First-principles data

Q: What does ωB97M-V/SMD//B3LYP-D4 give for transition state 2 of the Si(OH)F2-OSiH3 + OH⁻ reaction in aqueous solution (Si–O scission, cluster model of SiO2) (6 further explicit waters, etchant at 1 mol/L, associative path; at this point: 3 H transfers)?
A: The Si-O Wiberg bond order (bond to the leaving group) is 0.68, the intrinsic atomic orbital charge on the central Si is 1.96 e and the intrinsic atomic orbital charge on the leaving O is -1.03 e.

Task: estimate the ωB97M-V/SMD//B3LYP-D4 result for the intermediate that forms when the F⁻ ion cleaves the Si–O bond of an aqueous Si(OH)2F-OSi(OH)3 cluster representing SiO2 (1 further explicit water, etchant at 1 mol/L, associative path; at this point: adduct).
Answer: Si-O Wiberg bond order (bond to the leaving group) 0.65, intrinsic atomic orbital charge on the central Si 1.95 e and intrinsic atomic orbital charge on the leaving O -1.03 e

Task: estimate the ωB97M-V/SMD//B3LYP-D4 result for the third transition state in the aqueous cleavage of the Si-O bond of SiF3-OSiH3 (a cluster model of SiO2) by water (2 further explicit waters, in pure water, associative path; at this point: H transfer).
Answer: Si-O Wiberg bond order (bond to the leaving group) 0.46, intrinsic atomic orbital charge on the central Si 2.02 e and intrinsic atomic orbital charge on the leaving O -0.90 e

Q: What does ωB97M-V/SMD//B3LYP-D4 give for the second transition state in the aqueous cleavage of the Si-O bond of Si(OSiH3)2(OH)-OH (a cluster model of SiO2) by two HF (3 further explicit waters, etchant at 1 mol/L, its parts already together, associative path; at this point: H transfer)?
A: The Si-O Wiberg bond order (bond to the leaving group) is 0.49, the intrinsic atomic orbital charge on the central Si is 1.92 e and the intrinsic atomic orbital charge on the leaving O is -0.79 e.

Q: What does ωB97M-V/SMD//B3LYP-D4 give for the first transition state in the aqueous cleavage of the Si-O bond of Si(OH)3-OH by HF (4 further explicit waters, etchant at 1 mol/L, associative path; at this point: Si-F forms)?
A: The Si-O Wiberg bond order (bond to the leaving group) is 0.69, the intrinsic atomic orbital charge on the central Si is 1.92 e, the intrinsic atomic orbital charge on the leaving O is -0.94 e and the Si-F Wiberg bond order (forming bond) is 0.20.

Task: estimate the ωB97M-V/SMD//B3LYP-D4 result for the first reaction intermediate in the H3O⁺-assisted hydrolytic scission of the Si–O linkage of SiF3–OSi(OH)3 (modelling SiO2) in water (1 further explicit water, etchant at 1 mol/L, associative path; at this point: adduct).
Answer: Si-O Wiberg bond order (bond to the leaving group) 0.72, intrinsic atomic orbital charge on the central Si 2.07 e and intrinsic atomic orbital charge on the leaving O -1.03 e

Task: estimate the ωB97M-V/SMD//B3LYP-D4 result for the intermediate in the aqueous cleavage of the Si-O bond of Si(OH)3-OSi(CH3)3 (a cluster model of a silylated oxide or low-k film) by F⁻ (3 further explicit waters, etchant at 1 mol/L, associative path; at this point: adduct).
Answer: Si-O Wiberg bond order (bond to the leaving group) 0.55, intrinsic atomic orbital charge on the central Si 1.90 e, intrinsic atomic orbital charge on the leaving O -1.01 e and Si-F Wiberg bond order (new bond) 0.47

Task: estimate the ωB97M-V/SMD//B3LYP-D4 result for the second transition state in the aqueous cleavage of the Si-O bond of Si(OH)3-OGe(OH)3 (a cluster model of SiGe's oxide) by H2PO4⁻ (3 further explicit waters, etchant at 1 mol/L, associative path; at this point: Si-O breaks and 2 H transfers).
Answer: Si-O Wiberg bond order (bond to the leaving group) 0.42, intrinsic atomic orbital charge on the central Si 1.87 e and intrinsic atomic orbital charge on the leaving O -0.89 e

Task: estimate the ωB97M-V/SMD//B3LYP-D4 result for the third transition state in the aqueous cleavage of the Si-O bond of Si(OSiH3)F2-OSiH3 (a cluster model of SiO2) by water (2 further explicit waters, in pure water, associative path; at this point: H transfer).
Answer: Si-O Wiberg bond order (bond to the leaving group) 0.46, intrinsic atomic orbital charge on the central Si 1.97 e and intrinsic atomic orbital charge on the leaving O -0.92 e

Q: What does ωB97M-V/SMD//B3LYP-D4 give for the second intermediate in the aqueous cleavage of the Si-O bond of SiF3-OAl(OH)3⁻ (a cluster model of a silicate of Al) by HF (3 further explicit waters, etchant at 1 mol/L, associative path; at this point: adduct)?
A: The Si-O Wiberg bond order (bond to the leaving group) is 0.60, the intrinsic atomic orbital charge on the central Si is 2.07 e and the intrinsic atomic orbital charge on the leaving O is -0.88 e.

Q: What does ωB97M-V/SMD//B3LYP-D4 give for the intermediate in the aqueous cleavage of the Si-O bond of Si(OSiH3)3-OH (a cluster model of SiO2) by water (helped by acetic acid) (3 further explicit waters, etchant at 1 mol/L, associative path; at this point: adduct)?
A: The Si-O Wiberg bond order (bond to the leaving group) is 0.68, the intrinsic atomic orbital charge on the central Si is 1.87 e and the intrinsic atomic orbital charge on the leaving O is -0.85 e.

Q: What does ωB97M-V/SMD//B3LYP-D4 give for the third transition state for cleavage of the Si–O bond in the SiO2 cluster model SiF3-OSi(OH)3 by HF2⁻ in aqueous solution (1 further explicit water, etchant at 1 mol/L, associative path; at this point: H transfer)?
A: The Si-O Wiberg bond order (bond to the leaving group) is 0.53, the intrinsic atomic orbital charge on the central Si is 1.99 e and the intrinsic atomic orbital charge on the leaving O is -1.04 e.

Q: What does ωB97M-V/SMD//B3LYP-D4 give for the first intermediate in the aqueous cleavage of the Si-O bond of SiF3-OAl(OH)2(H2O) (a cluster model of a silicate of Al) by H3PO4 (3 further explicit waters, etchant at 1 mol/L, associative path; at this point: adduct)?
A: The Si-O Wiberg bond order (bond to the leaving group) is 0.80, the intrinsic atomic orbital charge on the central Si is 1.98 e and the intrinsic atomic orbital charge on the leaving O is -1.08 e.

Task: estimate the ωB97M-V/SMD//B3LYP-D4 result for the fourth transition state in the aqueous cleavage of the Si-O bond of SiF3-OGa(OH)2(H2O) (a cluster model of a silicate of Ga) by acid hydrolysis with H3O⁺ (3 further explicit waters, etchant at 1 mol/L, associative path; at this point: Si-O breaks and H transfer).
Answer: Si-O Wiberg bond order (bond to the leaving group) 0.10, intrinsic atomic orbital charge on the central Si 2.08 e and intrinsic atomic orbital charge on the leaving O -0.90 e

Task: estimate the ωB97M-V/SMD//B3LYP-D4 result for the first intermediate in the wet H3PO4/H3O⁺ etch of SiO2, cleaving the Si-O bond of the cluster model Si(OSiH3)2(OH)-OH in aqueous solution (3 further explicit waters, etchant at 1 mol/L, its parts already together, associative path; at this point: adduct).
Answer: Si-O Wiberg bond order (bond to the leaving group) 0.69, intrinsic atomic orbital charge on the central Si 1.89 e and intrinsic atomic orbital charge on the leaving O -0.85 e

Q: What does ωB97M-V/SMD//B3LYP-D4 give for the second intermediate in the aqueous cleavage of the Si-O bond of SiF3-OAl(OH)2(H2O) (a cluster model of a silicate of Al) by acid hydrolysis with H3O⁺ (3 further explicit waters, etchant at 1 mol/L, associative path; at this point: adduct)?
A: The Si-O Wiberg bond order (bond to the leaving group) is 0.50, the intrinsic atomic orbital charge on the central Si is 2.03 e and the intrinsic atomic orbital charge on the leaving O is -0.86 e.

Q: What does ωB97M-V/SMD//B3LYP-D4 give for the third transition state in the aqueous cleavage of the Si-O bond of Si(OSiH3)2(CH3)-OSiH3 (a cluster model of a low-k organosilicate) by water (helped by F⁻) (3 further explicit waters, etchant at 1 mol/L, associative path; at this point: Si-O breaks and H transfer)?
A: The Si-O Wiberg bond order (bond to the leaving group) is 0.31, the intrinsic atomic orbital charge on the central Si is 1.76 e and the intrinsic atomic orbital charge on the leaving O is -0.92 e.

Task: estimate the ωB97M-V/SMD//B3LYP-D4 result for the first transition state in the aqueous cleavage of the Si-O bond of Si(C(CH3)3)(CH3)2-OSiH3 (a cluster model of a silylated oxide or low-k film) by F⁻ (3 further explicit waters, etchant at 1 mol/L, associative path; at this point: Si-F forms).
Answer: Si-O Wiberg bond order (bond to the leaving group) 0.56, intrinsic atomic orbital charge on the central Si 1.50 e, intrinsic atomic orbital charge on the leaving O -1.00 e and Si-F Wiberg bond order (forming bond) 0.18

Q: What does ωB97M-V/SMD//B3LYP-D4 give for the first TS on the Si–O cleavage pathway for attack of HF together with H3O⁺ on the SiGe model cluster Si(GeH3)3-OH in water (3 further explicit waters, etchant at 1 mol/L, its parts already together, associative path; at this point: Si-F forms and H transfer)?
A: The Si-O Wiberg bond order (bond to the leaving group) is 0.50, the intrinsic atomic orbital charge on the central Si is 0.54 e, the intrinsic atomic orbital charge on the leaving O is -0.72 e and the Si-F Wiberg bond order (forming bond) is 0.16.

Task: estimate the ωB97M-V/SMD//B3LYP-D4 result for the first transition state in the aqueous cleavage of the Si-O bond of Si(OH)3-OPO(OH)2 (a cluster model of phosphosilicate glass) by H2F3⁻ (3 further explicit waters, etchant at 1 mol/L, associative path; at this point: Si-F forms and 4 H transfers).
Answer: Si-O Wiberg bond order (bond to the leaving group) 0.63, intrinsic atomic orbital charge on the central Si 1.92 e, intrinsic atomic orbital charge on the leaving O -0.98 e and Si-F Wiberg bond order (forming bond) 0.24

Q: What does ωB97M-V/SMD//B3LYP-D4 give for the first intermediate in the aqueous cleavage of the Si-O bond of SiF3-OSn(OH)3 (a cluster model of a silicate of Sn) by H3PO4 (3 further explicit waters, etchant at 1 mol/L, associative path; at this point: adduct)?
A: The Si-O Wiberg bond order (bond to the leaving group) is 0.78, the intrinsic atomic orbital charge on the central Si is 1.99 e and the intrinsic atomic orbital charge on the leaving O is -1.05 e.